a-InGaZnO<sub>4</sub> (cooling rate 270 K/ps), Ga atom (bonded to 5 O; 3.43 Å from the defect) at interstitial H (charge -1; as a hydroxyl; nearest metals Zn at 2.4 Å, Ga at 2.4 Å, Ga at 2.8 Å, Ga at 3.4 Å and Ga at 3.6 Å)
functional: HSE06 on r2SCAN geometries
remark: such values missed their lab check; a learned potential made the glass; metals trap two of the electrons, and in HSE06 such forms are almost never as stable as charge +1; includes a lasting rearrangement of the glass
gallium-71 quadrupolar coupling C_Q: 16.7 MHz